{"formula": "γ-CMo", "case": "wavelength: 1240, thickness: 10", "xc": "r2SCAN", "least plasma energy over polarisations [eV]": 3.76, "ratio of the second-greatest to the greatest of the three principal plasma energies": 1, "reflectance at 1240 nm [%]": 38, "plasmonic quality −ε1/ε2 at 1240 nm": 0.00, "lightness L*": 76, "redness a*": 1}
{"formula": "orthorhombic NaSi4Sr3", "sg": "Pmm2", "xc": "r2SCAN", "least plasma energy over polarisations [eV]": 0.41, "ratio of the second-greatest to the greatest of the three principal plasma energies": 0.93, "share of sunlight that a flat surface absorbs [%]": 65, "transmittance of daylight through a film 10 nm thick [%]": 35, "plasmonic quality −ε1/ε2 at 300 nm": 0.00, "reflectance at 300 nm [%]": 43}
{"formula": "trigonal HgNSi", "sg": "P-3m1", "case": "wavelength: 633, thickness: 10", "xc": "r²SCAN+rVV10", "least plasma energy over polarisations [eV]": 1.00, "ratio of the second-greatest to the greatest of the three principal plasma energies": 1, "width of the clear window above the lowest plasmon [eV]": 0.00, "reflectance at 633 nm [%]": 63, "plasmonic quality −ε1/ε2 at 633 nm": 1.99, "lightness L*": 83}
{"formula": "tetragonal Ba2BiF2", "sg": "I4/mmm", "xc": "r²SCAN+rVV10", "least plasma energy over polarisations [eV]": 0.04, "ratio of the second-greatest to the greatest of the three principal plasma energies": 1, "share of sunlight that a flat surface absorbs [%]": 52, "transmittance of daylight through a film 10 nm thick [%]": 97, "plasmonic quality −ε1/ε2 at 633 nm": 0.00, "reflectance at 633 nm [%]": 57}
{"formula": "tetragonal Au16Ca9La6Li10Mg4Te15", "sg": "P4/mmm", "case": "wavelength: 633, thickness: 10", "xc": "r2SCAN", "least plasma energy over polarisations [eV]": 0.02, "ratio of the second-greatest to the greatest of the three principal plasma energies": 1, "reflectance at 633 nm [%]": 60, "plasmonic quality −ε1/ε2 at 633 nm": 0.71, "lightness L*": 72, "redness a*": 9}
{"formula": "Cu21OTe16", "sg": "Pm", "case": "wavelength: 633, thickness: 10", "xc": "r2SCAN", "least plasma energy over polarisations [eV]": 1.38, "ratio of the second-greatest to the greatest of the three principal plasma energies": 0.88, "width of the clear window above the lowest plasmon [eV]": 0.00, "reflectance at 633 nm [%]": 21, "plasmonic quality −ε1/ε2 at 633 nm": 0.00, "lightness L*": 54}
{"formula": "tetragonal B4Y", "sg": "P4/mbm", "xc": "r2SCAN", "least plasma energy over polarisations [eV]": 2.88, "ratio of the second-greatest to the greatest of the three principal plasma energies": 0.69, "share of sunlight that a flat surface absorbs [%]": 50, "transmittance of daylight through a film 10 nm thick [%]": 51, "plasmonic quality −ε1/ε2 at 350 nm": 0.00, "reflectance at 350 nm [%]": 30}
{"formula": "tetragonal MgN4Ti2Zr", "sg": "P4/mmm", "xc": "r2SCAN", "least plasma energy over polarisations [eV]": 5.45, "ratio of the second-greatest to the greatest of the three principal plasma energies": 0.95, "share of sunlight that a flat surface absorbs [%]": 48, "transmittance of daylight through a film 200 nm thick [%]": 5, "plasmonic quality −ε1/ε2 at 555 nm": 0.00, "reflectance at 555 nm [%]": 17}
{"formula": "B1 HfN", "xc": "r2SCAN", "least plasma energy over polarisations [eV]": 9.33, "ratio of the second-greatest to the greatest of the three principal plasma energies": 1, "share of sunlight that a flat surface absorbs [%]": 8, "transmittance of daylight through a film 10 nm thick [%]": 59, "plasmonic quality −ε1/ε2 at 633 nm": 10.86, "reflectance at 633 nm [%]": 96}
{"formula": "cubic N7Sc8", "sg": "Fm-3m", "case": "wavelength: 555, thickness: 200", "xc": "PBEsol", "least plasma energy over polarisations [eV]": 2.92, "ratio of the second-greatest to the greatest of the three principal plasma energies": 1, "reflectance at 555 nm [%]": 31, "plasmonic quality −ε1/ε2 at 555 nm": 0.00, "lightness L*": 62, "redness a*": -1}
{"formula": "cubic Cu8GaMg8Sn7", "sg": "F-43m", "xc": "r2SCAN", "least plasma energy over polarisations [eV]": 6.18, "ratio of the second-greatest to the greatest of the three principal plasma energies": 1, "share of sunlight that a flat surface absorbs [%]": 29, "transmittance of daylight through a film 10 nm thick [%]": 72, "plasmonic quality −ε1/ε2 at 633 nm": 2.27, "reflectance at 633 nm [%]": 73}
{"formula": "Sc7O2N5", "sg": "P-1", "xc": "r2SCAN", "least plasma energy over polarisations [eV]": 4.68, "ratio of the second-greatest to the greatest of the three principal plasma energies": 0.97, "share of sunlight that a flat surface absorbs [%]": 44, "transmittance of daylight through a film 10 nm thick [%]": 95, "plasmonic quality −ε1/ε2 at 633 nm": 0.55, "reflectance at 633 nm [%]": 34}
{"formula": "ScZrN2", "sg": "R-3m", "xc": "r²SCAN+rVV10", "least plasma energy over polarisations [eV]": 6.35, "ratio of the second-greatest to the greatest of the three principal plasma energies": 1, "share of sunlight that a flat surface absorbs [%]": 30, "transmittance of daylight through a film 10 nm thick [%]": 90, "plasmonic quality −ε1/ε2 at 633 nm": 4.10, "reflectance at 633 nm [%]": 84}
{"formula": "Y2ZrIr", "sg": "Pnma", "case": "wavelength: 633, thickness: 10", "xc": "r2SCAN", "least plasma energy over polarisations [eV]": 2.02, "ratio of the second-greatest to the greatest of the three principal plasma energies": 0.82, "reflectance at 633 nm [%]": 53, "plasmonic quality −ε1/ε2 at 633 nm": 0.07, "lightness L*": 76, "redness a*": 1}
{"formula": "rhombohedral La8Mg2P3S6", "sg": "R-3m", "xc": "r²SCAN+rVV10", "least plasma energy over polarisations [eV]": 1.28, "ratio of the second-greatest to the greatest of the three principal plasma energies": 1, "share of sunlight that a flat surface absorbs [%]": 48, "transmittance of daylight through a film 200 nm thick [%]": 4, "plasmonic quality −ε1/ε2 at 555 nm": 0.00, "reflectance at 555 nm [%]": 12}
{"formula": "orthorhombic Al20P15Si4", "sg": "Pmma", "case": "wavelength: 555, thickness: 200", "xc": "r2SCAN", "least plasma energy over polarisations [eV]": 0.01, "ratio of the second-greatest to the greatest of the three principal plasma energies": 0.92, "reflectance at 555 nm [%]": 26, "plasmonic quality −ε1/ε2 at 555 nm": 0.00, "lightness L*": 58, "redness a*": -3}
{"formula": "monoclinic Ca7Nb8O24", "sg": "Pm", "case": "wavelength: 633, thickness: 10", "xc": "r2SCAN", "least plasma energy over polarisations [eV]": 3.51, "ratio of the second-greatest to the greatest of the three principal plasma energies": 0.97, "width of the clear window above the lowest plasmon [eV]": 2.55, "reflectance at 633 nm [%]": 16, "plasmonic quality −ε1/ε2 at 633 nm": 0.00, "lightness L*": 23}
{"formula": "tetragonal F4N3Y5", "sg": "I4/mmm", "xc": "r²SCAN+D4", "least plasma energy over polarisations [eV]": 0.97, "ratio of the second-greatest to the greatest of the three principal plasma energies": 1, "share of sunlight that a flat surface absorbs [%]": 51}
{"formula": "trigonal Mo11N22Na6Zn5", "sg": "P3m1", "case": "wavelength: 633, thickness: 10", "xc": "PBEsol", "least plasma energy over polarisations [eV]": 0.01, "ratio of the second-greatest to the greatest of the three principal plasma energies": 1, "reflectance at 633 nm [%]": 34, "plasmonic quality −ε1/ε2 at 633 nm": 0.00, "lightness L*": 66, "redness a*": 1}
{"formula": "tetragonal Ca2Na7Pd", "sg": "P4/mmm", "xc": "r2SCAN", "least plasma energy over polarisations [eV]": 4.49, "ratio of the second-greatest to the greatest of the three principal plasma energies": 0.95, "share of sunlight that a flat surface absorbs [%]": 12, "transmittance of daylight through a film 10 nm thick [%]": 75, "plasmonic quality −ε1/ε2 at 633 nm": 6.34, "reflectance at 633 nm [%]": 91}
{"formula": "rhombohedral KN2O2Sc2Zr", "sg": "R-3m", "xc": "r²SCAN+rVV10", "least plasma energy over polarisations [eV]": 0.24, "ratio of the second-greatest to the greatest of the three principal plasma energies": 1, "share of sunlight that a flat surface absorbs [%]": 57, "transmittance of daylight through a film 10 nm thick [%]": 69, "plasmonic quality −ε1/ε2 at 633 nm": 0.10, "reflectance at 633 nm [%]": 40}
{"formula": "orthorhombic C10H2F3", "sg": "Amm2", "xc": "r2SCAN", "least plasma energy over polarisations [eV]": 0.55, "ratio of the second-greatest to the greatest of the three principal plasma energies": 0.96, "share of sunlight that a flat surface absorbs [%]": 67, "transmittance of daylight through a film 10 nm thick [%]": 91, "plasmonic quality −ε1/ε2 at 633 nm": 0.13, "reflectance at 633 nm [%]": 27}
{"formula": "orthorhombic CaO5Sc3", "sg": "Cmcm", "xc": "r2SCAN", "least plasma energy over polarisations [eV]": 0.99, "ratio of the second-greatest to the greatest of the three principal plasma energies": 0.38, "share of sunlight that a flat surface absorbs [%]": 66, "transmittance of daylight through a film 10 nm thick [%]": 96, "plasmonic quality −ε1/ε2 at 633 nm": 0.00, "reflectance at 633 nm [%]": 28}
{"formula": "Li2Hf3N4", "sg": "R-3m", "xc": "r2SCAN", "least plasma energy over polarisations [eV]": 0.31, "ratio of the second-greatest to the greatest of the three principal plasma energies": 1, "share of sunlight that a flat surface absorbs [%]": 38, "transmittance of daylight through a film 10 nm thick [%]": 61, "plasmonic quality −ε1/ε2 at 633 nm": 2.00, "reflectance at 633 nm [%]": 74}